Computed values

Q: What does r2SCAN+rVV10//rev-vdW-DF2 give for dissociation of Ir(acac)(CO)$_2$* into Ir(CO)$_2$* and acac* on Ir(111) holding 11.2 Al adatoms per nm² (1.61 nm² cell, acac: acetylacetonate) (remark: the same calculation in rev-vdW-DF2 missed its lab check on clean surfaces' barriers; the surface itself rearranges; a bond is so stretched that an adsorbate may be little more than its pieces; the layer rearranges into a higher form than its reference, and a lower one may exist; it may split as it lands; the search may have missed a lower arrangement of the layer; no saddle was found on the path)?
A: The energy of the proposed path's top above the adsorbed reactant is 0.13 eV.

Task: estimate the rev-vdW-DF2 result for the reaction Al(N(CH3)2)2(CH3)* → Al(N(CH3)2)2* + CH3* on Al-terminated D023-ZrAl3(110) (remark: this method missed its lab check; no saddle was found on the path).
Answer: energy of the proposed path's top above the adsorbed reactant 0.50 eV and energy of the proposed path's top relative to the gas-phase reactant -2.31 eV